According to r2SCAN+D3(BJ)-ATM, Ti3V2N4 in C2/m has a density of states N(E) averaged over approximately EF ± 0.2 eV of 0.272 states/eV per atom.